Y6CrGe2S14 [P1] by r2SCAN meta-GGA → electron DOS effective mass 7.4 m_0, N<sub>C</sub> (300 K) 5.1e+20 cm⁻³, ΔE to next CB (same spin) 0.01 eV, effective mass (holes) 20 m_0, density of states effective mass of holes 7.0 m_0, effective density of states in the valence band at 300 K 4.6e+20 cm⁻³
trigonal TbAlTeO<sub>6</sub> [P312, no. 149] by r2SCAN meta-GGA → electron DOS effective mass 0.54 m_0, N<sub>C</sub> (300 K) 1e+19 cm⁻³, energy offset of the second conduction band from the first 3.06 eV, effective mass (holes) 4.5 m_0, density of states effective mass of holes 14 m_0, effective density of states in the valence band at 300 K 1.3e+21 cm⁻³
orthorhombic Sr<sub>2</sub>Sn [Pnma, no. 62] by r2SCAN meta-GGA → electron DOS effective mass 0.33 m_0, N<sub>C</sub> (300 K) 4.7e+18 cm⁻³, energy offset of the second conduction band from the first 0.52 eV, effective mass (holes) 0.50 m_0, density of states effective mass of holes 0.91 m_0, effective density of states in the valence band at 300 K 2.2e+19 cm⁻³
triclinic MgCoP<sub>2</sub>O<sub>7</sub> [P-1, no. 2] by r2SCAN+U → electron DOS effective mass 32 m_0, N<sub>C</sub> (300 K) 4.6e+21 cm⁻³, ΔE to next CB (same spin) 0.00 eV, effective mass (holes) 29 m_0, density of states effective mass of holes 14 m_0, effective density of states in the valence band at 300 K 1.4e+21 cm⁻³
triclinic NpSe<sub>4</sub>Cl<sub>6</sub> [P-1, no. 2] by r2SCAN+rVV10 → electron DOS effective mass 5.5 m_0, N<sub>C</sub> (300 K) 3.2e+20 cm⁻³, ΔE to next CB (same spin) 0.88 eV, opposite-spin CB edge relative to the overall CB minimum 0.02 eV, effective mass (holes) 12 m_0, density of states effective mass of holes 6.5 m_0
SmDy2ErN4 [#10] by r2SCAN meta-GGA → electron DOS effective mass 0.49 m_0, N<sub>C</sub> (300 K) 8.5e+18 cm⁻³, energy offset of the second conduction band from the first 0.01 eV, effective mass (holes) 0.48 m_0, density of states effective mass of holes 0.99 m_0, effective density of states in the valence band at 300 K 2.5e+19 cm⁻³
CaCdFeF6 [P42nm] by r2SCAN+U → electron DOS effective mass 0.35 m_0, N<sub>C</sub> (300 K) 5.2e+18 cm⁻³, ΔE to next CB (same spin) 1.31 eV, opposite-spin CB edge relative to the overall CB minimum 0.18 eV, density of states effective mass of holes 17 m_0, effective density of states in the valence band at 300 K 1.8e+21 cm⁻³
monoclinic CaZnSi<sub>2</sub>O<sub>6</sub> [C2/c, no. 15] by r2SCAN meta-GGA → electron DOS effective mass 0.50 m_0, N<sub>C</sub> (300 K) 8.8e+18 cm⁻³, energy offset of the second conduction band from the first 2.33 eV, effective mass (holes) 7.1 m_0, density of states effective mass of holes 7.0 m_0, effective density of states in the valence band at 300 K 4.7e+20 cm⁻³
monoclinic K<sub>3</sub>PuBr<sub>7</sub> [Cm, no. 8] by r2SCAN+rVV10 → electron DOS effective mass 7.4 m_0, N<sub>C</sub> (300 K) 5.1e+20 cm⁻³, ΔE to next CB (same spin) 0.20 eV, opposite-spin CB edge relative to the overall CB minimum 1.28 eV, effective mass (holes) 3.9 m_0, density of states effective mass of holes 4.8 m_0
MgCdSi2As4 [I-4] by r2SCAN meta-GGA → electron DOS effective mass 0.41 m_0, N<sub>C</sub> (300 K) 6.5e+18 cm⁻³, energy offset of the second conduction band from the first 0.05 eV, effective mass (holes) 0.44 m_0, density of states effective mass of holes 0.46 m_0, effective density of states in the valence band at 300 K 7.9e+18 cm⁻³
orthorhombic Cs<sub>2</sub>Hg<sub>3</sub>S<sub>4</sub> [Ibam, no. 72] by r2SCAN+rVV10 → electron DOS effective mass 0.32 m_0, N<sub>C</sub> (300 K) 4.6e+18 cm⁻³, energy offset of the second conduction band from the first 0.70 eV, effective mass (holes) 4.3 m_0, density of states effective mass of holes 8.2 m_0, effective density of states in the valence band at 300 K 5.9e+20 cm⁻³
monoclinic KSrCuH<sub>4</sub> [P2<sub>1</sub>/m, no. 11] by r2SCAN meta-GGA → electron DOS effective mass 1.7 m_0, N<sub>C</sub> (300 K) 5.5e+19 cm⁻³, energy offset of the second conduction band from the first 0.15 eV, effective mass (holes) 6.2 m_0, density of states effective mass of holes 11 m_0, effective density of states in the valence band at 300 K 8.9e+20 cm⁻³
half-Heusler ScAuSn [F-43m, no. 216] by r2SCAN meta-GGA → electron DOS effective mass 1.5 m_0, N<sub>C</sub> (300 K) 4.8e+19 cm⁻³, energy offset of the second conduction band from the first 1.14 eV, effective mass (holes) 0.50 m_0, density of states effective mass of holes 1.9 m_0, effective density of states in the valence band at 300 K 6.5e+19 cm⁻³
Gd4OsCl4 [C2/c] by r2SCAN+rVV10 → electron DOS effective mass 6.8 m_0, N<sub>C</sub> (300 K) 4.4e+20 cm⁻³, ΔE to next CB (same spin) 0.05 eV, effective mass (holes) 2.0 m_0, density of states effective mass of holes 4.8 m_0, effective density of states in the valence band at 300 K 2.6e+20 cm⁻³
triclinic C<sub>12</sub>H<sub>5</sub>Cl<sub>2</sub>N<sub>5</sub>O<sub>7</sub> [P-1, no. 2] by r2SCAN+rVV10 → electron DOS effective mass 8.2 m_0, N<sub>C</sub> (300 K) 5.9e+20 cm⁻³, energy offset of the second conduction band from the first 0.01 eV, effective mass (holes) 10 m_0, density of states effective mass of holes 11 m_0, effective density of states in the valence band at 300 K 8.7e+20 cm⁻³
triclinic Nb<sub>2</sub>O<sub>5</sub> [P-1, no. 2] by r2SCAN meta-GGA → electron DOS effective mass 3.9 m_0, N<sub>C</sub> (300 K) 1.9e+20 cm⁻³, energy offset of the second conduction band from the first 0.00 eV, effective mass (holes) 10 m_0, density of states effective mass of holes 7.6 m_0, effective density of states in the valence band at 300 K 5.3e+20 cm⁻³